Crystal, Space group, Case, Functional, Result
ScAgSeTe, R-3m, at 1 GPa, DD-r²SCANH, computed smallest direct gap 1.987 eV
Ca2 O4 Pd1, Cmmm, -, GGA-PBEsol, computed band gap 1.0 eV
C6 Nb3 Ta2 V1, P3m1, -, GGA-PBEsol, density of states within about 0.4 eV of the Fermi level 0.381 states/eV per atom; shear modulus (Hill average) 217.2 GPa; Young's modulus (Hill average) 533.1 GPa; elastic constant C11 602.7 GPa; elastic constant C12 166.9 GPa; elastic constant C13 209.3 GPa
3R-tungsten disulphide, R3m, +4.5% shear strain between [11-20] and [0001], vdW-DF-cx, lowest optical phonon at the zone centre (negative if imaginary) 293.1 cm⁻¹
Cu4 Ru1, I4/mmm, -, r²SCAN+SOC, energy of formation 0.1 eV per atom
wurtz-stannite Cu2CdSiSe4, -, +2% uniaxial strain along [010], HSE, "computed smallest direct gap 1.579 eV; energy relative to the unstrained cell 1.808 meV/atom; uniaxial stress, positive in tension 1.273 GPa"
Cd1 Mg1 Te2, P-4m2, at 0.5 GPa, HSE, computed smallest direct gap 2.351 eV
Mg1 Zn8, I4/mmm, -, N12, volume 15 Å³ per atom